Simulation summary

triclinic Cs6Ta5ReOCl4F30 [P1], (102)-oriented surface / r2SCAN+rVV10 (remark: perhaps lowered by a distortion) / surface energy per unit area: 0.17 J/m²
CsScHf3O8 [Cm], (20-1) surface / r2SCAN (remark: may be polar) / surface energy per unit area: 1.52 J/m²